At the r2SCAN level, Vac$_{O}^{×}$ in NbGaCa$_{2}$O$_{6}$ (#14) (oxygen chemical potential at its upper limit) shows an energy of formation of 5.88 eV. According to r2SCAN, Vac$_{Tb}^{×}$ in AuCuTbAs$_{2}$ (#156) (terbium chemical potential at its upper limit) has an energy of formation of 4.84 eV. At the r²SCAN+rVV10 level, Vac$_{O}^{×}$ in Sn$_{3}$MnO$_{8}$ (#65) (oxygen chemical potential at its upper limit) shows an energy of formation of 2.58 eV. At the r2SCAN level, Vac$_{N}^{×}$ in MgB$_{16}$N$_{16}$ (#156) (nitrogen chemical potential at its upper limit) shows an energy of formation of 4.88 eV. At the r2SCAN level, a neutral Cu vacancy in Sc3Hf2Pt2Cu3Sn5 (C2) (Cu-rich) shows an energy of formation of 1.36 eV. At the r2SCAN level, Vac$_{Zn}^{×}$ in Zn$_{2}$PtTa$_{4}$ (#65) (zinc chemical potential at its upper limit) shows an energy of formation of 2.42 eV. At the r²SCAN+rVV10 level, Vac$_{Bi}^{×}$ in Bi$_{3}$LiO$_{8}$ (#65) (bismuth chemical potential at its upper limit) shows an energy of formation of 7.36 eV. At the r2SCAN level, Vac$_{In}^{×}$ in In$_{4}$Pt$_{2}$Zr$_{5}$ (#55) (indium chemical potential at its upper limit) shows an energy of formation of 2.00 eV.